- intermetallic Ta₄In (I4/m, #87), (0 0 1) surface plane, thickness t = 3.5 Å: DFT-PBEsol (remark: doubtful) density of states N(E) averaged over approximately E_F ± 0.2 eV 1.005 states/eV per atom
- hafnium tungsten silicide (Hf₂WSi₂) (P4/mbm, #127), (1 0 0) surface plane, thickness t = 13.2 Å: DFT-PBEsol density of states N(E) averaged over approximately E_F ± 0.2 eV 0.639 states/eV per atom
- intermetallic V₅Cr₄Ni (P4/mmm, #123), (1 0 1) surface plane, thickness t = 5.7 Å: DFT (LDA) density of states N(E) averaged over approximately E_F ± 0.2 eV 1.165 states/eV per atom
- niobium cobalt phosphide (NbCoP) (Pnma, #62), (1 0 0) surface plane, thickness t = 9.1 Å: DFT-PBEsol density of states N(E) averaged over approximately E_F ± 0.2 eV 0.971 states/eV per atom
- SrCu4Ga4 (I4/m), (101) surface, 7.9 Å film: HISS density of states N(E) averaged over approximately E_F ± 0.2 eV 0.319 states/eV per atom
- Sc3GeN (P4/mbm), (100) surface, 12.2 Å film: DFT-r2SCAN density of states N(E) averaged over approximately E_F ± 0.2 eV 0.886 states/eV per atom
- ScMoB2 (Amm2), (010) surface, 9.7 Å film: MVS density of states N(E) averaged over approximately E_F ± 0.2 eV 0.567 states/eV per atom
- zirconium cobalt phosphide (ZrCo₂P₂), (100)-oriented film, around 7 Å in thickness, indices relative to the ordered structure's axes, outermost Co exchanged for Mn: DFT-r2SCAN density of states N(E) averaged over approximately E_F ± 0.2 eV 0.726 states/eV per atom, spin polarization around the Fermi energy -8.31 %, highest spin magnetic moment among all atomic sites 3.393 Bohr magnetons